compound & space group & case & method & remark & result \\
\hline
gaseous (2,4-dimethylpentadienyl)(ethylcyclopentadienyl)ruthenium (Ru(EtCp)(dmpd)) & - & C atom (bonded to 3 C and Ru; C-C 1.42 to 1.50 Å, C-Ru 2.23 Å), molecule in vacuo & RPBE ΔSCF on r²SCAN+rVV10 geometries & its lab check passed, but lacked some of these elements & core-level C 1s binding energy (from the vacuum level, calibrated to one measured line) 290.06 eV; core-level C 1s binding-energy shift (relative to C bonded to 4 H in gaseous CH4) -0.78 eV \\
the reaction CH3* → CH2* + H* on HfSi(210) & - & - & non-spin-polarized r²SCAN+rVV10//rev-vdW-DF2 & the same calculation in rev-vdW-DF2 missed its lab check; these minima needn't be the lowest & forward barrier from the local minimum just before the transition state 0.909 eV; reverse barrier from the local minimum just after the transition state 1.037 eV \\
low-density amorphous InGaZnO$_{4}$ (5.24 g/cm³) & - & In atom (neighbours O at 2.06, 2.10, 2.14, 2.24, 2.51 and 2.54 Å; nearest metal Zn at 3.13 Å; 4.77 Å from the defect) at an O vacancy (charge +1; the missing O was bonded to 2 Ga and 1 Zn; nearest metals Zn at 1.8 Å, Ga at 1.8 Å, Ga at 2.8 Å, Ga at 3.7 Å and In at 3.9 Å) & HSE06 on r²SCAN geometries & not checked against measurements; a learned potential made the glass; this method's Ga and In couplings were 30 to 70% too small in two measured radicals; the isotropic part lacks core polarization; this form is never the stable one in HSE06 & isotropic ¹¹⁵In hyperfine coupling 79.6 MHz; principal ¹¹⁵In hyperfine value (smallest in size) 77.3 MHz; principal ¹¹⁵In hyperfine value (middle in size) 77.5 MHz; principal ¹¹⁵In hyperfine value (largest in size) 84.1 MHz \\
α-quartz SiO$_{2}$ & - & copper interstitial defect neighboring a substitutional carbon impurity at the oxygen site (Cu$_{\mathrm{i}}$–C$_{\mathrm{O}}$), charge 0, spin 1/2, about C1 symmetry, nucleus: O with 2 Si at 1.60 to 1.63 Å, 2.77 Å from the atom with the most spin & HSE & - & principal ¹⁷O hyperfine value (smallest in size) -12.7 MHz; principal ¹⁷O hyperfine value (middle in size) -12.9 MHz; principal ¹⁷O hyperfine value (largest in size) -23.9 MHz; core-polarization part of the isotropic ¹⁷O hyperfine coupling 2.60 MHz \\
the reaction RuCp2* + H* → Ru(Cp)* + CpH* on Ru(0001) & - & - & harmonic transition-state theory on optB88-vdW//rev-vdW-DF2 & the same calculation in rev-vdW-DF2 missed its lab check on barriers; the path may rise further; only an estimate, as no saddle converged & log10 of the forward rate constant in s⁻¹ (200 °C, per site at unit coverages) 3.7; log10 of the forward rate constant in s⁻¹ (300 °C, per site at unit coverages) 5.2; log10 of the forward rate constant in s⁻¹ (400 °C, per site at unit coverages) 6.2; log10 of the backward rate constant in s⁻¹ (300 °C, per site at unit coverages) -8.9 \\
(111)-cut slab of cubic HfO$_{2}$ (P$\bar{4}$3m) with 5 cationic layers and vacuum on both sides & - & in-plane lattice relaxed, with areas as cut, bare, held to its symmetry & LDA on r²SCAN+rVV10 geometries & not checked against measurements; keeps its phase only while its symmetry is held & surface energy (mean of both faces) 1.18 J/m2; energy relative to the bulk monoclinic (P21/c) phase 455.9 meV per cation; magnitude of the difference between its faces' vacuum levels 0.54 eV \\
gaseous Ti(NMe2)2(OH)⁻ & - & singlet, anion of: bis(dimethylamido)(hydroxo)titanium & ωB97X-D3(BJ) & a ground state's spin is unsure & zero-point energy 4.695 eV \\
hydroxylated anatase TiO$_{2}$(001) with 4.7 μ1-OH per nm² & - & etch step *Ti + *OH + HCl(g) + H2O(g) → *Ti-Cl + H2O(g) + H2O(g) (HCl turning OH into H2O, with H2O as the proton's relay), 1.28 nm² supercell & ωB97M-V//r²SCAN+rVV10 & not checked against measurements; a barrierless path may exist; a higher saddle may lie on the way; the saddle covers only a later part of the step & activation barrier (from the start of the path) 0.15 eV; transition-state energy (relative to the separated reactants) -0.74 eV; overall barrier (largest rise from any state to a later one, desorption included) 1.39 eV \\
otherwise hydrogen-terminated Si(001) 2x1 surface & - & reaction SiH3* → SiH* + H2(g) (elimination from an adsorbed fragment; the group's H leaves with one of its own H atoms) at the two atoms of one dimer (Ge-SiH3 and Ge-H), 2.36 nm² supercell & r²SCAN+rVV10 & not checked against measurements; other bonds change too & reaction energy (to the separated products) 1.99 eV; reaction energy (to the adsorbed products, before desorption) 1.94 eV; desorption energy of the gaseous product 0.05 eV \\
AlH(CH$_{3}$)$_{2}$* + TiCl$_{4}$* → AlH(CH$_{3}$)$_{2}$Cl* + TiCl$_{3}$* step on the (110) surface of Al$_{3}$Ti with Al termination & - & - & rev-vdW-DF2 & this method puts whole depositions too far uphill & reaction energy (each species adsorbed separately) 0.29 eV \\
hydrogenated amorphous silicon carbide (SiC:H) with 42% H (modelled as Si40C44H60) & - & one Kr atom, at one cell's lowest site, centred 2.82 Å from the nearest atom of the undisturbed glass, closest contact Kr to H 2.84 Å & r²SCAN+rVV10 & not checked against measurements; the glass is a bond-switching model & solution energy (from the free gas, negative if bound) -0.36 eV; zero-point correction to the solution energy 0.01 eV \\
C40 NbSi2(0001) / 7 atomic planes of Ta-terminated rock-salt TaN(111) / C40 NbSi2(0001) junction & - & stack listed bottom to top, 3:7:3 surface unit cells, maximum strain 0.6%, twist between close-packed rows of successive crystals 17° then 17° & r²SCAN & an idealized interface & net Bader charge per area of the lower NbSi2 -2.9 e/nm²; net Bader charge per area of the TaN 5.7 e/nm²; net Bader charge per area of the upper NbSi2 -2.8 e/nm² \\
gaseous NbI3⁻ & - & quartet, anion of: niobium triiodide & PBE0-D3(BJ)//ωB97X-D3(BJ) & the doublet is spin-contaminated, so the true gap may differ much & electronic energy of the doublet relative to the quartet 0.59 eV \\
bare Mo(110) & - & reaction ZnEt2 → ZnEt* + Et* (ZnEt2 = diethylzinc) at a full inhibitor layer of (dimethylamino)trimethylsilane (bound by SiMe3(NMe2) → SiC5H14N* + ½ H2; 2.0 per nm²), less one molecule per cell,, 1.54 nm² cell & optB88-vdW//r²SCAN+rVV10 & not checked against measurements & reaction energy (from the separated reactants to the adsorbed products) -2.58 eV \\
bixbyite In$_{2}$O$_{3}$ & - & hydrogen interstitial defect neighboring a substitutional zinc impurity at the indium site (H$_{\mathrm{i}}$–Zn$_{\mathrm{In}}$), charge +1, spin 1/2, on the In site with 6 O at a mean 2.19 Å, about C1 symmetry, nucleus: O with 3 In at 2.16 to 2.27 Å, with the most spin & HSE & - & isotropic ¹⁷O hyperfine coupling a -46.9 MHz; axial ¹⁷O hyperfine coupling b (A∥ = a + 2b) -121 MHz; quadrupole coupling eQVzz/h of ¹⁷O -13.0 MHz; field-gradient asymmetry η 0.07; net spin on the atom (in its Voronoi cell) 0.814 electrons; net s spin on the atom (in its PAW sphere) 0.012 electrons \\
the aqueous conversion of [Ni(C3H5NO2S)(H2O)3] (octahedral, triplet, ligand bound by 1 amine N, 1 carboxyl O and 1 thiol S) to [Ni(C3H5NO2S)(H2O)2] (square pyramidal, triplet, ligand bound by 1 amine N, 1 carboxyl O and 1 thiol S) & - & balanced by liquid water; ligand, in any protonation state: L-cysteinate & ωB97M-V/SMD//B3LYP-D4 with no outer waters & not checked against measurements & standard Gibbs energy change at 25 °C 20.1 kJ/mol \\
the reaction CHCHCHCHCCHC* → CCHCHCHCCHC* + H* on Ir(111) & - & - & RPBE//rev-vdW-DF2 & - & activation barrier from the adsorbed reactant 0.58 eV \\
clean Cu(111) surface & - & reaction Ru(tmm)(CO)3 → Ru(tmm)(CO)2* + CO* (Ru(tmm)(CO)3 = tricarbonyl(trimethylenemethane)ruthenium) at a full inhibitor layer of hexafluoroacetylacetone (enol) (bound by Hhfac → C5HO2F6* + ½ H2; 2.7 per nm²), surface cell area 1.48 nm² & r²SCAN+rVV10 & not checked against measurements; a product has no bond to the surface, and might desorb; the inhibitors move aside, over an unknown barrier & reaction energy (from the separated reactants to the adsorbed products) 0.84 eV \\
sinoite (Si$_{2}$N$_{2}$O) & - & substitutional boron impurity at the silicon site (B$_{\mathrm{Si}}$), charge +1, spin 1, about C1 symmetry, nucleus: O with 1 B at 1.42 Å and 1 Si at 1.64 Å, 2.49 Å from the atom with the most spin & HSE & - & isotropic ¹⁷O hyperfine coupling a -12.9 MHz; axial ¹⁷O hyperfine coupling b (A∥ = a + 2b) 3.68 MHz; quadrupole coupling eQVzz/h of ¹⁷O -6.65 MHz; field-gradient asymmetry η 0.16; net spin on the atom (in its Voronoi cell) 0.081 electrons; net s spin on the atom (in its PAW sphere) 0.004 electrons \\
nitrogen-doped 2H-WS$_{2}$ (P63/mmc) at a doping level of 7.7×10²⁰ atoms/cm³ (2.08% S-site substitution) & - & non-SOC calculation, bulk layered phase, ordered array of charge-neutral dopants, undoped lattice constants from r2SCAN+rVV10 & TASK on r²SCAN+rVV10 geometries & the same calculation in HSE06 missed its lab check & optical effective mass along c (undoped host with as many holes in rigid bands) 0.923 m_e; optical effective mass perpendicular to c (undoped host with as many holes in rigid bands) 0.698 m_e \\
ferrite (Fe) & - & phosphorus at a substitutional site (P$_{\mathrm{Fe}}$) & RPBE & this method missed its lab check & isotropic principal value of the elastic dipole (positive if it expands the crystal) 0.8 eV \\
4H-SiC & - & hydrogen interstitial defect neighboring a substitutional arsenic impurity at the silicon site (H$_{\mathrm{i}}$–As$_{\mathrm{Si}}$), lowest formation energy configuration for each q & HSE & the pair may not be bound; its two charges lie on unlike sites or axes; not checked against measurements & transition level above the valence band top at a hydrostatic volume change of -1.5% (+2/0) 1.374 eV; transition level above the valence band top at a hydrostatic volume change of +1.5% (+2/0) 1.368 eV; transition level above the valence band top at -2% biaxial strain in the (001) plane (+2/0) 1.304 eV; transition level above the valence band top at +2% biaxial strain in the (001) plane (+2/0) 1.270 eV; transition level above the valence band top at -1% strain under uniaxial stress along [100] in the most favourable orientation (+2/0) 1.312 eV; transition level above the valence band top at +1% strain under uniaxial stress along [100] in the most favourable orientation (+2/0) 1.348 eV \\
bcc Mo(110) / Ir2Si-terminated MnP-type IrSi(101) junction & - & listed bottom to top, 15:4 surface-cell match, strain ≤ 2.7%, close-packed rows parallel & r²SCAN + Landauer transport & this method missed its lab check on sharp joins of pure metals; an idealized interface; may not be converged; a lower structure may exist & specific resistance 4.48 fΩ m²; mean electron reflection probability (incident from the lower Mo) 87.7 %; mean electron reflection probability (incident from the upper IrSi) 39.4 %; Landauer conductance per area 0.1419 ×10¹⁵ S/m² \\
clean W(110) surface & - & reaction Mo(PhEt)2 → C16H19Mo* + H* (by C-H scission; Mo(PhEt)2 = bis(ethylbenzene)molybdenum) at a full inhibitor layer of trimethoxy(propyl)silane (bound by Si(nPr)(OMe)3 → SiC5H13O2* + CH2O* + ½ H2; 2.0 per nm²), 10 Pa gas pressure, 1.48 nm² cell & transition-state theory on optB88-vdW//r²SCAN+rVV10 & not checked against measurements; assumes that the H is carried off; the inhibitors move aside, over an unknown barrier; with estimated vibrations & log10 of the net rate per site in s⁻¹, ignoring competing reactions (150 °C) -15.2; log10 of the net rate per site in s⁻¹, ignoring competing reactions (250 °C) -12.9; log10 of the net rate per site in s⁻¹, ignoring competing reactions (350 °C) -11.2 \\
Co/Co(10$\bar{1}$0), single adatom & - & - & transition-state theory on r²SCAN+rVV10 with RPBE's prefactor & this method missed its lab check on barriers & rate per path of hopping in the second easiest direction (25 °C) 1.3e-05 s⁻¹; rate per path of hopping in the second easiest direction (100 °C) 0.037 s⁻¹; rate per path of hopping in the second easiest direction (250 °C) 320 s⁻¹; rate per path of hopping in the second easiest direction (400 °C) 49000 s⁻¹ \\
Si–H bond-breaking reaction of the model silicon cluster SiH(SiH$_{3}$)$_{2}$-H with water in the aqueous phase & - & no further explicit waters, etchant at 1 mol/L, direct path with no adduct & ωB97M-V/SMD//B3LYP-D4 & this method missed its lab check & gas-phase electronic part of the Gibbs energy barrier at 25 °C 155.7 kJ/mol; continuum solvation part of the Gibbs energy barrier at 25 °C 3.1 kJ/mol; zero-point part of the Gibbs energy barrier at 25 °C -4.0 kJ/mol; thermal enthalpy part of the Gibbs energy barrier at 25 °C -3.3 kJ/mol; entropic (-TΔS) part of the Gibbs energy barrier at 25 °C 28.0 kJ/mol \\
tantalum nitride TaN & P$\bar{6}$m2 & substitutional aluminum impurity at the tantalum site (Al$_{\mathrm{Ta}}$) & r²SCAN & not checked against measurements & solution energy (against bulk Al and bulk Ta) 2.70 eV \\
gas-phase reaction TiCp(OiPr)3 → TiCp(OiPr)2 + OiPr & - & - & PBE0-D3(BJ) & not checked against measurements & bond dissociation enthalpy at 298 K 341.3 kJ/mol; reaction entropy at 298 K and 1 bar 193 J/(mol K) \\
HF + Si(NH$_{2}$)$_{3}$(SiH$_{3}$) → SiF(NH$_{2}$)$_{3}$ + SiH$_{4}$ (in water) & - & pure water as a continuum only, non-dissociated solutes at 1 mol/L & ωB97M-V/C-PCM//B3LYP-D4 & checked against only a few measurements & Gibbs energy of reaction at 25 °C -174.7 kJ/mol \\
intermetallic K$_{2}$SrIn$_{7}$ & Cmcm & structure optimized with r2SCAN, axes chosen so that c > b > a & HSE & - & mean Fermi velocity 6.30 ×10⁵ m/s \\
a shorted capacitor of wurtzite AlN (0001) between Ru(0001) electrodes & - & 6 cation planes thick, hcp Ru strained to fit the film, abrupt single-domain model & LDA on r²SCAN+rVV10 geometries & the same calculation in r2SCAN+rVV10 missed its lab check; the film is so thin that its interfaces distort its middle; sensitive to the k-mesh; includes any change in the interface's bonding & change in the electron barrier on polarization switching (pointing away from the electrode minus toward it) -0.17 eV \\
pristine TiN(100) & - & reacted trisilylamine (rearranged), surface coverage 0.86 nm⁻² & r²SCAN on r²SCAN+rVV10 geometries & other products may be lower & work function with the adsorbate 3.43 eV \\